Calculated properties

Formula & Symmetry & Case & Theory & Distance from the Ar atom to its nearest neighbour, Mg (charge 0) [Å] \\
\hline
MgZn3Se4 & P-43m & interstitial Ar, an ordered alloy & DD-RSH-CAM & 2.47 \\